DFT results

When In3Al4P4Sb3 in R3m is calculated with OFR2, the DOS near EF (about ±0.4 eV) is 0.123 states/eV per atom. We ran optB88-vdW on Hf2V3Fe in R-3m and found that its DOS near EF (about ±0.4 eV) is 1.049 states/eV per atom. We ran DFT (PBEsol) on SrMg6Ge2 in P4/mmm and found that its DOS near EF (about ±0.4 eV) is 0.358 states/eV per atom. We ran r²SCAN+D3(BJ)-ATM+SOC on the La_Y defect in MgYSc2Zn4 in R-3m (25% La doping) and found that its DOS near EF (about ±0.4 eV) is 0.586 states/eV per atom.